First-principles data

Task: estimate the LAK ΔSCF on r2SCAN geometries result for an O atom (neighbours Ga at 1.82 Å (which has 4 O), In at 2.11 Å (6 O), In at 2.22 Å (6 O)) in amorphous In-Ga-Zn-O (In:Ga:Zn = 3:2:1) (defect-free, quenched sample 7) (remark: not checked against measurements; a learned potential made the glass).
Answer: O 1s BE shift vs. mean O BE of the defect-free film 0.15 eV

Task: estimate the DFT (r2SCAN) result for an O atom (bonded to 3 Ga; to 2 Ga and 1 Zn without the defect; 3.98 Å from the defect) at an O vacancy (charge +2; the missing O was bonded to 2 Ga and 1 Zn; nearest metals Zn at 1.6 Å, Ga at 2.2 Å, Ga at 2.6 Å, Zn at 3.2 Å and Ga at 3.3 Å) in amorphous Ga-Zn oxide (Ga:Zn = 1:1) (remark: such values missed their lab check; a learned potential made the glass; includes a lasting rearrangement of the glass).
Answer: ¹⁷O QCC (C_Q) 4.80 MHz and quadrupolar asymmetry parameter η_Q 0.17

Q: What does PBEsol ΔSCF on r2SCAN geometries give for Y_La-Ge_La in A-lanthanum sesquioxide (charge +1, atom: O with 1 Ge at 1.81 Å, 1 Y at 2.28 Å and 2 La at 2.48 to 2.49 Å, 1.8 Å from the defect) (remark: such values missed their lab check)?
A: The O 1s core-level shift relative to the same site in the perfect crystal is 1.24 eV and the ΔE_B(O 1s) relative to the perfect-crystal O site average is 1.37 eV.

Task: estimate the DFT (r2SCAN) result for an H atom (neighbours In at 1.90 Å (which has 5 O), In at 2.06 Å (5 O); nearest O at 2.60 and 2.72 Å) at an O vacancy holding one H (charge 0; as H on metal; the missing O was bonded to 1 In and 2 Zn; nearest metals Zn at 1.9 Å, In at 2.2 Å, Zn at 2.2 Å, In at 2.8 Å and Zn at 3.1 Å) in amorphous In-Ga-Zn-O (In:Ga:Zn = 2:1:3) (remark: a learned potential made the glass; it may ionize in a larger cell; this form is never the stable one in HSE06).
Answer: s contribution to the local spin moment in the PAW sphere 0.023 electrons

Task: estimate the optB86b-vdW on r2SCAN geometries result for vacancy-mediated migration of germanium in hexagonal molybdenum monocarbide (P-6m2) (on Mo's site, paired with a vacancy of Mo) (remark: not checked against measurements).
Answer: solute–vacancy binding energy (positive = attractive) 0.61 eV

Task: estimate the rev-vdW-DF2//r2SCAN+rVV10 result for the ligand transfer F* + TiCl4 → Cl* + TiFCl3, which hands Cl to a top Zr atom (originally bonded to 6 F; already with 2 Cl in place of as many F) on β-ZrF4(100) (1.54 nm² cell) (remark: not checked against measurements; other bonds change too).
Answer: reaction energy from the separated reactants to the separated products 0.20 eV, reaction energy with products still adsorbed, relative to the separated reactants -0.63 eV and desorption energy (E_des) of the gas-phase product 0.83 eV

Q: What does DFT (r2SCAN) give for an O atom (bonded to 3 Ga; 3.06 Å from the defect) at an O vacancy (charge +2; the missing O was bonded to 1 Ga and 3 Zn; nearest metals Ga at 2.0 Å, Zn at 2.1 Å, Zn at 2.7 Å, Zn at 2.8 Å and Ga at 3.4 Å) in amorphous In-Ga-Zn-O (In:Ga:Zn = 1:3:6) (remark: such values missed their lab check; a learned potential made the glass)?
A: The ¹⁷O QCC (C_Q) is 4.09 MHz and the quadrupolar asymmetry parameter η_Q is 0.48.

Task: estimate the RPBE//rev-vdW-DF2 result for Al(CH3O)I* → Al(CH3O)* + I* on the Al-terminated D0₂₃ ZrAl3(110) surface (remark: this method puts whole depositions too far uphill).
Answer: reaction energy E_rxn, non-interacting separate adsorbates 0.39 eV

Task: estimate the ωB97X-D3(BJ) result for gaseous AsH2(NiPr2)⁺ (doublet, cation of: (diisopropylamino)arsine) (remark: the ion is at best metastable).
Answer: center-to-ligand As-H separation 1.512 angstrom, As–N distance 1.884 angstrom, θ_H-As-H 95 deg and angle between the As–H and As–N bonds 95 deg

Q: What does harmonic transition-state theory on optB88-vdW//rev-vdW-DF2 give for Mo(NH3)P* → MoP* + NH3* on the Mo/N-terminated β-Mo2N(001) surface (remark: the same calculation in rev-vdW-DF2 missed its lab check on barriers)?
A: The log10(k_f/s⁻¹) at 200 °C is 3.8, the log10(k_f/s⁻¹) at 300 °C is 5.3 and the log10(k_f/s⁻¹) at 400 °C is 6.4.

Q: What does PBEsol ΔSCF on r2SCAN geometries give for an N atom (bonded to 1 Hf at 2.15 Å and 4 Ta at 2.26 to 2.32 Å; 2.7 Å from the defect's centre; 1.0 Å outside the electrode's outer plane) at interstitial H (1.8 Å into the monoclinic HfO2(001) from the electrode's outer plane) in a stack of TaN(001)/m-HfO2(001)/TaN(001) stack (remark: atoms' shifts narrowly missed their lab check; one small model of the interface; the stack has a lower, rebuilt form)?
A: The E_B(N 1s, with defect) − E_B(N 1s, same atom without defect) is -0.66 eV, the N 1s core-level shift in the initial-state approximation, with respect to the same atom in the absence of the defect is -0.71 eV and the final-state contribution to the N 1s core-level shift relative to the same atom without the defect is 0.05 eV.

Q: What does hybrid DFT (HSE06) give for Ti_Hf-Si_Hf in monoclinic hafnium(IV) oxide (charge -1, spin 1/2, about C1 symmetry, nucleus: O with 1 Ti at 2.07 Å and 3 Hf at 2.17 to 2.26 Å, 2.07 Å from the atom with the most spin) (remark: the sign means little, as η is near 1)?
A: The electric quadrupole interaction constant eQV_zz/h of O-17 is 0.75 MHz and the electric field gradient asymmetry parameter is 0.99.

Task: estimate the DFT (r2SCAN) result for a Zn atom (bonded to 4 O; 2.97 Å from the defect) at interstitial H (charge +1; as a hydroxyl; nearest metals In at 2.5 Å, In at 2.6 Å, In at 2.7 Å, Ga at 2.7 Å and Zn at 3.0 Å) in amorphous In-Ga-Zn-O (In:Ga:Zn = 5:1:6) (remark: such values missed their lab check; a learned potential made the glass).
Answer: C_Q(⁶⁷Zn) 18.7 MHz and quadrupolar asymmetry parameter η_Q 0.31

Task: estimate the harmonic transition-state theory on r2SCAN+rVV10//rev-vdW-DF2 result for C2H5 loss from Zn(C2H5)2* to give Zn(C2H5)* and C2H5* on Rh(111) with a pre-existing adlayer of 5.0 C2H5 per nm² (1.01 nm² cell) (remark: the same calculation in rev-vdW-DF2 missed its lab check on clean surfaces' barriers; an adsorbed state may be short-lived; only a state on top of the layer, and a chemisorbed one may have been missed; the saddle has no imaginary mode on a rigid slab; getting through the layer probably has a higher barrier; the saddle is mainly another motion than the bond's breaking; the slab's lower magnetic state isn't used; may be too fast, as any rise to the separated fragments isn't counted).
Answer: log10(k_f/s⁻¹) at 200 °C 13.0, log10(k_f/s⁻¹) at 300 °C 12.7 and log10(k_f/s⁻¹) at 400 °C 12.5

Task: estimate the DD-PBE0 on HSE06 geometries result for H_i in germanium (at the measured lattice, charge 0, spin 1/2, about D3d symmetry, nucleus: Ge with 4 Ge at 2.43 to 2.45 Å, 3.71 Å from the atom with the most spin, mean of 6 alike) (remark: this charge is never the stable one; probably depends on the cell's size).
Answer: Voronoi atomic spin population ρ 0.009 electrons

Task: estimate the rev-vdW-DF2//r2SCAN+rVV10 result for acetic acid adsorbed on bare β-Si3N4(10-10) (coverage 0.76 per nm², reacted: split into C2H3O2 (on Si) and H (on N), 1 O-H bond opened) (remark: not checked against measurements; other products may be lower).
Answer: reactive adsorption energy relative to the gas-phase molecule (negative = exothermic) -5.29 eV

Q: What does ωB97X-D3(BJ) give for the transition state of the gas-phase protolysis TiCpCl3 + CH3OH → Ti(CH3O)Cl3 + CpH (singlet path)?
A: The interatomic distance R(H-C) of the incipient bond is 1.40 angstrom and the Mayer bond index for the forming H-C bond is 0.48.

Q: What does r2SCAN+rVV10 give for a surface O atom (bonded to Zr, and to B of the adsorbate; accepting an H bond from O; 0.3 Å above the adsorbate-free surface's top heavy atom) beside the adsorbed product of the step O-H* + BCl3 → O-BCl2* + HCl on monoclinic ZrO2(-111) hydroxylated to 4.5 bridged OH groups/nm² (coverage 0.75 per nm²) (remark: the product may have lower forms)?
A: The O–Zr bond length is 2.07 angstrom, the O–B(ads) bond length is 1.36 angstrom and the H···acceptor distance of the hydrogen bond accepted from O is 2.27 angstrom.

Q: What does PBEsol on r2SCAN geometries give for Co on Si's site in Ni2Si (Pnma) (remark: not checked against measurements)?
A: The solution energy of Co relative to bulk Co and bulk Si is 2.23 eV.

Q: What does HSE06-D3(BJ) on r2SCAN+rVV10 geometries give for one Si atom on free-standing monolayer 1H-WSe2 with two Se vacancies, one in each face and as close as they can be (at the transition state for passing through) (remark: bonds of the sheet break open)?
A: The computed electronic bandgap at the Gamma point (periodic sheet, 79 atoms) is 1.00 eV.

Task: estimate the DFT (r2SCAN) result for W_Ga + H near the interface of amorphous HfO2 on amorphous InGaZnO4 (1.4 Å into the amorphous InGaZnO4 from interface 1) (remark: one site in one model; includes a wider rearrangement of the stack; an unsure charge correction; not checked against measurements).
Answer: passivation reaction energy referenced to H2 molecules, with the Fermi level at mid-gap of amorphous InGaZnO4 (negative = exothermic) -1.72 eV

Task: estimate the PBEsol ΔSCF on HSE06 geometries result for an O atom (bonded to 3 Al at 1.80 to 1.82 Å; 2.4 Å from the defect's centre; 3.9 Å into the amorphous Al2O3 from the other interface) at an O vacancy (charge 0; 5.1 Å into the amorphous Al2O3 from the interface) in a stack of amorphous HfO2 on amorphous Al2O3 (remark: atoms' shifts narrowly missed their lab check; one small model of the interface).
Answer: O 1s binding energy shift relative to the average inside the defect-free amorphous Al2O3 0.01 eV, initial-state part of ΔE_B(O 1s) w.r.t. the mean E_B of interior sites in amorphous Al2O3 with the defect absent 0.01 eV and O 1s final-state shift, referenced to the mean peak position in the interior of the pristine amorphous Al2O3 0.00 eV

Task: estimate the HISS + transition-state theory with a kT/h prefactor result for a Si dangling bond (backed by two Si and one Ge, a centre of the Pb family) near the interface of SiO2 on pseudomorphic Si0.5Ge0.5(001) with the in-plane lattice constant of Si (0.9 Å into the Si0.5Ge0.5 from interface 1, total charge 0, reaction: Si-H + H2O → Si-OH + H2) (remark: one path at one site in one model; the reactants have a lower arrangement; not checked against measurements).
Answer: log10 of the forward rate constant (s⁻¹) from the ZPE-corrected barrier at 125 °C -5.2 and log10 of the forward rate constant (s⁻¹) from the ZPE-corrected barrier at 400 °C 2.5

Q: What does binary-encounter-Bethe (BEB) theory on Hartree-Fock orbitals with an ωB97M-V threshold give for gaseous Mg(NEt2)(OH) (name: (diethylamido)(hydroxo)magnesium) (remark: this method missed its lab check)?
A: The peak electron-impact total ionization cross section (TICS) is 17.5 Å².

Q: What does HSE06 on r2SCAN geometries give for an O atom (bonded to 1 In and 2 Ga at 1.85 to 2.19 Å) in amorphous In-Ga-Zn oxide (In:Ga:Zn = 2:3:1) (defect-free, quenched sample 3) (remark: such values missed their lab check; a learned potential made the glass)?
A: The ¹⁷O QCC (C_Q) is 5.99 MHz.

Q: What does ωB97M-V//r2SCAN+rVV10 give for the reaction Mg(en)* + 2 F* → Mg vacancy + MgF2(en)(g) (en = ethylenediamine) at a top Mg atom (originally bonded to 5 F) on (110) MgF2 (1.58 nm² cell) (remark: not checked against measurements)?
A: The energy change on desorption of the etch product is 6.50 eV.

Task: estimate the r2SCAN+rVV10 result for AlN, layered hexagonal, buckling suppressed by constraint, cation-site dopants In (16.7%) and La (16.7%) (stress-free, one quasi-random Al32In8La8N48 cell).
Answer: crystal volume per cation-sublattice site 25.02 Å3 and c/a 1.353

Task: estimate the ωB97X-D3(BJ) result for the gas-phase ligand-exchange reaction SiF4 + SiH2I2 → SiF3I + SiH2FI.
Answer: newly formed Si–I bond distance in product 1 2.37 angstrom, MBO of the newly formed Si–I bond in product 1 1.26, first product's Hirshfeld charge on silicon 0.53 e, length of the newly formed Si–F bond in the second product 1.60 angstrom, Mayer bond order (MBO) of the newly formed Si–F bond in the second product 1.11 and Hirshfeld charge on Si in the second product 0.39 e

Q: What does HSE06-D3(BJ)//r2SCAN+rVV10 give for the reaction O-H* + YCp3 → O-Y(C5H5)2* + CpH (first ligand exchange) on hydroxylated bixbyite Y2O3(111) (3.1 bridging OH nm⁻²) (1.94 nm² cell) (remark: not checked against measurements)?
A: The reactant adsorption energy (negative if bound) is -1.85 eV, the reaction energy from separated reactants to separated products is -0.97 eV, the energy of reaction from isolated reactants to isolated products, at the best site identified is -1.11 eV, the energy change from separated reactants to products still adsorbed on the surface is -1.52 eV and the E_des of the gaseous product is 0.55 eV.

Task: estimate the ωB97M-V/SMD//B3LYP-D4 result for the aqueous cleavage of the In-P bond of InCl2(H2O)-PH2 (a cluster model of InP) by water (3 further explicit waters, in pure water, hydrolysis) (remark: this method missed its lab check; includes the metal's uptake of water; the metal may hold too few waters).
Answer: relative electronic energy of the product complex (separated reactants set to zero) -17.5 kJ/mol

Task: estimate the ωB97M-V/C-PCM//B3LYP-D4 result for the aqueous cleavage of the Si-Si bond of SiHF2-SiH3 (a cluster model of silicon) by water (helped by H3PO4) (3 further explicit waters, etchant at 1 mol/L, an alternative to the lowest path found, associative path) (remark: this method missed its lab check).
Answer: maximum Gibbs energy rise from the reactants or any minimum to a later transition state at 25 °C 121.2 kJ/mol

Q: What does r2SCAN+rVV10 give for a surface N atom (bonded to 2 H and Al, and to Zr of the adsorbate; donating an H bond to N; 0.1 Å above the adsorbate-free surface's top heavy atom) beside the adsorbed product of the step N-H* + ZrCp(NMe2)3 → N-Zr(C5H5)(NMe2)2* + HNMe2 on NH2/H-terminated AlN(10-10) (one NH2 on each top-layer Al, one H on each top-layer N) (coverage 1.08 per nm²) (remark: the product may have lower forms)?
A: The N–H bond length is 1.02 angstrom, the N–Al bond length is 1.87 angstrom, the N–Zr(ads) bond length is 2.53 angstrom and the H···N distance of the donated hydrogen bond is 2.18 angstrom.